## W(110)/a-SiO<sub>2</sub>/W(110) (+1.8 O/nm²), O atom (bonded to 2 Si at 1.62 to 1.65 Å with an angle of 141°; 1.9 Å from the defect's centre; 3.3 Å into the amorphous SiO2 from the electrode's outer plane) at an O vacancy (1.7 Å into the amorphous SiO2 from the electrode's outer plane) in a stack
PBEsol ΔSCF on r2SCAN geometries results
remark: atoms' shifts narrowly missed their lab check; one small model of the interface; the stack has a lower, rebuilt form; the shift's zero is unsure by a few tenths of an eV
O 1s core-level shift relative to the mean binding energy 3 to 5.5 Å from the metal in defect-free amorphous SiO<sub>2</sub>: -0.65 eV
initial-state component of the O 1s CLS vs. the mean line in defect-free a-SiO<sub>2</sub> at 3–5.5 Å from the metal: -0.19 eV
final-state binding-energy shift ΔE<sub>final</sub> of O 1s w.r.t. the site average in pristine a-SiO<sub>2</sub> at a distance of 3 to 5.5 Å from the metal: -0.46 eV

## (0001) face of wurtzite-structure ZnO after hydroxylation, carrying 5.6 OH bridges per nm², N atom (bonded to 2 C, and to Zn of the surface) of intact adsorbed pyridine, coverage 0.92 per nm²
PBEsol ΔSCF on r2SCAN+rVV10 geometries results
remark: the slab has an unscreened polarization field; the slab's own field lowers the top's lines by roughly 0.2 eV against the substrate's; a bond of the surface opens; less sure, as electrons probably drifted into a level that the hole pulls down
E<sub>B</sub>(N 1s) (adsorbate-free surface E<sub>vac</sub> = 0, calibrated to one experimental line): 403.64 eV

## a-Ga-Zn-O (cation ratio Ga:Zn = 2:1), O atom (bonded to 2 Ga and 1 Zn; 2.75 Å from the defect) at interstitial H (charge -1; as H on metal; nearest metals Ga at 1.7 Å, Zn at 1.8 Å, Ga at 2.2 Å, Zn at 3.0 Å and Ga at 3.1 Å)
HSE06 on r2SCAN geometries results
remark: such values missed their lab check; a learned potential made the glass; usually not the lowest form at this charge
C_Q (e²qQ/h) of ¹⁷O: 3.65 MHz

## bare α-MoO3(010), recoil ejection of O from the surface, kick along the outward normal to the O atom, which has 2 O-Mo bonds to the surface and lies 1.95 Å below the highest atom, 1.29 nm² cell at 0 K, one trajectory after a recoil of 10.34 eV
r2SCAN molecular dynamics results
increase in potential energy at t = 61.06 fs: 7.83 eV
increase in potential energy at t = 82.06 fs: 6.94 eV
increase in potential energy at t = 105.27 fs: 8.09 eV
increase in potential energy at t = 125.55 fs: 7.91 eV
increase in potential energy at t = 149.55 fs: 7.92 eV

## amorphous multicomponent oxide with In, Ga and Zn cations in a mole ratio of 4:1:1, In atom (neighbours O at 2.14, 2.16, 2.16, 2.21, 2.34 and 2.39 Å; nearest metal Zn at 3.07 Å; 2.65 Å from the defect) at interstitial H (charge +1; as a hydroxyl; nearest metals In at 2.5 Å, In at 2.6 Å, In at 2.6 Å, In at 2.7 Å and Ga at 2.8 Å)
r²SCAN results
remark: such values missed their lab check, which had only other elements; a learned potential made the glass
¹¹⁵In C_Q: 243 MHz
η (EFG): 0.50

## amorphous multicomponent oxide with In, Ga and Zn cations in a mole ratio of 1:1:4, O atom (bonded to 4 Zn; 2.91 Å from the defect) at interstitial H (charge -1; as H on metal; nearest metals Zn at 1.8 Å, Ga at 1.8 Å, Zn at 2.2 Å, Zn at 2.5 Å and Zn at 2.7 Å)
r²SCAN results
remark: such values missed their lab check; a learned potential made the glass; usually not the lowest form at this charge
C_Q (e²qQ/h) of ¹⁷O: 1.72 MHz
η (EFG): 0.47

## aqueous conversion of [Co(C10H12N2O8)]⁻ (octahedral, singlet, ligand bound by 2 amine N and 4 carboxyl O) to [Co(C10H12N2O8)(H2O)]⁻ (octahedral, singlet, ligand bound by 2 amine N and 3 carboxyl O), balanced by liquid water; ligand, in any protonation state: ethylenediaminetetraacetate
LC-ωPBE-D3(BJ)/SMD//B3LYP-D4 with no outer waters results
remark: not checked against measurements
Gibbs energy change under standard-state conditions at 25 °C: 36.9 kJ/mol

## a-SnO<sub>2</sub> with interstitial H
HSE06 (relaxed in HSE06) results
remark: a learned potential made the glass; not checked against measurements; only 4 of 18 sites gave a value; in r2SCAN it would probably ionise first at some sites; a larger cell would probably lower r2SCAN's barrier at some sites
standard deviation across sites of the minimum activation energy for a single hop of H from a metal to a hydroxyl, in the -1 charge state: 0.44 eV

## monoclinic HfO<sub>2</sub>, N interstitial next to Ti replacing Hf, net spin 1 μB at charge -2 and 0 μB at charge -3, in a metastable form at charge -2
r²SCAN results
remark: one charge is never the lowest (negative U); the same atoms are lower as another defect; such energies were too low in their lab check
vertical emission energy for radiative capture of an electron by the defect in charge state -2: 0.93 eV
vertical photoionization energy for electron emission from charge state -3: 4.05 eV

## 4H-SiC (P6<sub>3</sub>mc), O interstitial next to a Si-on-C antisite, 4H polytype, charge +1, spin 1/2, on the quasi-cubic site of C, about C1 symmetry, nucleus: O with 3 Si at 1.63 to 1.96 Å, part of the defect, 1.63 Å from the atom with the most spin
DD-PBE0 on HSE06 geometries results
remark: this charge is never the stable one
¹⁷O hyperfine coupling (A<sub>xx</sub> + A<sub>yy</sub> + A<sub>zz</sub>)/3: -69.8 MHz
anisotropic part b of the ¹⁷O hyperfine interaction (A∥ = a<sub>iso</sub> + 2b): -11.7 MHz
e²qQ/h for ¹⁷O: 5.38 MHz
spin-up minus spin-down electron count in the atom's Voronoi cell: 0.079 electrons

## V_O near the a-SiO<sub>2</sub>/β-Ga<sub>2</sub>O<sub>3</sub>(-201) interface, 5.1 Å into the amorphous SiO2 from interface 1, total charge 0, reaction: Si-Si + H2O → Si-OH + H-Si
r²SCAN results
remark: one path at one site in one model; an end point may not be fully relaxed; the path dips below its end; not checked against measurements
final-state energy on the reaction path, measured from the unreacted neutral site and isolated H<sub>2</sub>O: -1.18 eV

## GaAs, As vacancy next to C replacing As, charge +1, spin 1/2, about Cs symmetry, nucleus: Ga with 4 As at 2.45 to 2.47 Å, 3.99 Å from the atom with the most spin
PBEsol on HSE06 geometries results
remark: this charge is never the stable one; the isotropic part lacks core polarization
⁶⁹Ga isotropic hyperfine coupling: 33.6 MHz
Ga-69 dipolar hyperfine constant A<sub>dip</sub> (A∥ = A<sub>iso</sub> + 2A_dip): 3.47 MHz

## H-terminated Si(111) (one H per surface Si atom), ordered monolayer of the alkene C13H27N (Si-H* + R-CH=CH2 → Si-CH2CH2R*, R = 11-aminoundecyl), 3.13 molecules per nm², 2 per cell
r2SCAN+rVV10 on rev-vdW-DF2 geometries results
remark: not checked against measurements
grafting energy per molecule from the vapour onto the ungrafted surface (favourable when negative): -2.38 eV

## 1L-AlS (GaSe type) on polar 1L α-In<sub>2</sub>Se<sub>3</sub>, 2×2 on √3×√3 cells, rotated by 30°, the polar layer strained to fit, the polar layer's dipole towards GaSe-type AlS, which lies on its fourfold side
rev-vdW-DF2 results
remark: not checked against measurements; sensitive to the choice of valence shells
layer-layer binding energy: 12.81 meV Å⁻²
spacing of the atomic planes bounding the van der Waals gap: 3.400 angstrom

## m-ZrO<sub>2</sub>, Ge replacing Zr next to Ga replacing Zr, charge 0, spin 1/2, about C1 symmetry, nucleus: Zr with 7 O at 2.07 to 2.24 Å, 3.89 Å from the atom with the most spin
DD-PBE0 on HSE06 geometries results
remark: a lower, rearranged state exists; the isotropic part lacks core polarization
⁹¹Zr anisotropic hyperfine coupling constant b (A∥ = a + 2b): -1.20 MHz

## non-crystalline La<sub>2</sub>Hf<sub>2</sub>O<sub>7</sub>, reaction La-O + NH3 → La-NH2 + H-O of one molecule with one La-O bond, at one 2.41 Å bond picked for a low transition state and for a low product, with the attacked La bonded to 6 O, and the leaving O to 1 Hf and 2 La at angles of 86° and 117° to the bond, with the molecule beside it, before it reacts
r2SCAN+rVV10 results
remark: a learned potential made the glass; other bonds change too
interatomic distance from the attacked La center to the leaving-group O: 2.60 angstrom
distance between the attacked La and the N of the molecule: 2.86 angstrom
r(N_mol···H_transferred): 1.03 angstrom
distance between the leaving O and the transferred H: 1.88 angstrom

## cubic diamond (C), Os on a lattice site, charge +1, spin 1/2, about D2d symmetry, nucleus: C with 4 C at 1.54 to 1.56 Å, 2.97 Å from the atom with the most spin, mean of 4 alike
HSE results
¹³C isotropic hyperfine parameter a<sub>iso</sub>: -1.07 MHz
anisotropic ¹³C HFC A<sub>aniso</sub> (A∥ = A<sub>iso</sub> + 2A_aniso): 0.73 MHz
spin-up minus spin-down electron count in the atom's Voronoi cell: 0.001 electrons
site-projected net spin of p character (PAW sphere): -0.001 electrons

## amorphous multicomponent oxide with In, Ga and Zn cations in a mole ratio of 2:1:3, Ga atom (bonded to 4 O at 1.82 to 1.89 Å), defect-free, quenched sample 4
r²SCAN results
remark: such values missed their lab check; a learned potential made the glass
C_Q(⁷¹Ga): 18.2 MHz
η (EFG): 0.88

## amorphous SiO<sub>2</sub> with a surface OH density of 4.1 nm⁻², band of the skeletal bend at CH bonded to two C and Ru (mixed with the bend of CH bonded to two C and Ru; skeletal bend at Ru bonded to five C and two O; one mode per cell) at the reacting site before the step O-H* + O-Ru(EtCp)* → (O)2Ru* + EtCpH (earlier: Ru(EtCp)(dmpd) binds at O-H and loses dmpd as Hdmpd; dmpd = 2,4-dimethylpentadienyl), 1.5 nm² cell
r2SCAN+rVV10 results
remark: one small patch, and a learned potential made the glass
participation of the named motion in the band: 45 %

## MgO, B replacing Mg next to B replacing Mg, charge +1, spin 1/2, about C2 symmetry, nucleus: O with 1 B at 1.43 Å and 4 Mg at 2.01 to 2.41 Å, 1.43 Å from the atom with the most spin, mean of 2 alike
HSE results
remark: this charge is never the stable one
site-projected net spin of p character (PAW sphere): 0.051 electrons

## corundum (Al<sub>2</sub>O<sub>3</sub>), O vacancy next to N replacing O, net spin 1 μB at charge 0 and 0 μB at charge -1
HISS results
remark: such values missed their lab check
PL FWHM (0 K, electron capture, initial charge 0): 0.75 eV
PL FWHM (0 K, hole capture, initial charge -1): 0.79 eV

## aqueous cleavage of the Si-N bond of Si(OSi(OH)3)(OH)2-NHSiH3 (a cluster model of nitride with silica on it) by OH⁻ with N(CH3)4⁺, 3 further explicit waters, etchant at 1 mol/L, its parts already together, associative path
PBE0-D3(BJ)/SMD//B3LYP-D4 results
remark: this method missed its lab check
G(reactant complex) − G(separated reactants) at 25 °C: -38.9 kJ/mol
first transition-state free energy with respect to infinitely separated reactants (silicon–oxygen bond formation and hydrogen transfer, 25 °C): 11.1 kJ/mol
G(first intermediate, adduct) − G(separated reactants) at 25 °C: -5.3 kJ/mol
relative Gibbs energy of TS2 (hydrogen transfer, 25 °C, separated reactants as zero): 12.3 kJ/mol
Gibbs free energy of the second intermediate (adduct) relative to the separated reactants at 25 °C: -4.4 kJ/mol
Gibbs energy ΔG of the post-reactive complex relative to the reactants at infinite separation (25 °C): -63.6 kJ/mol

## [ReO<sub>3</sub>(C<sub>3</sub>H<sub>3</sub>O<sub>4</sub>)(H<sub>2</sub>O)<sub>2</sub>] species in an aqueous medium, octahedral, singlet, ligand bound by 1 carboxyl O, protonated at carboxyl O; ligand, in any protonation state: malonate
B3LYP-D4/C-PCM with 12 explicit outer waters results
remark: a species may have a lower form
⟨r(Re–O_carboxyl)⟩: 2.125 angstrom
⟨r(Re–O<sub>oxo</sub>)⟩: 1.718 angstrom
mean Re–O(H2O) bond length: 2.186 angstrom
number of H-bonds donated by the solute to the outer waters: 3
H-bond count with outer waters (solute as acceptor): 5

## TiSi (Pnma), interstitial P (P<sub>i</sub>) diffusion, in the fastest direction, along [010], under 1 bar of P2, as if the solution stayed dilute and no compound formed
r2SCAN + harmonic transition-state theory results
remark: not checked against measurements
log10 P (permeability in atoms/m/s, T = 100 °C): -31.1
log10 P (permeability in atoms/m/s, T = 400 °C): -9.6
log10 P (permeability in atoms/m/s, T = 800 °C): 0.4